Formula	Symmetry	Case	Theory	Remark	on-site spring constant k_min of platinum in the most compliant direction [eV/Å²]	Intermediate principal on-site spring constant k_mid of platinum [eV/Å²]	on-site IFC of Pt (stiffest axis) [eV/Å²]
ZnInGaO4	R3m	Pt atom occupying an In lattice site (PtIn), ordered model, q = +1	HSE06	its small supercell probably lowers the symmetry	38.0	46.0	46.0